Calculated properties

formula, space group, system, method, result
Nb2In(001) slab, I4/mmm, -, r2SCAN meta-GGA, specific surface energy 1.77 J/m2
Al2MoO6, P4_2/mnm, neutral vacant oxygen site (Va_O), r2SCAN meta-GGA, change in total supercell magnetisation on introducing a vacancy 1.85 Bohr magnetons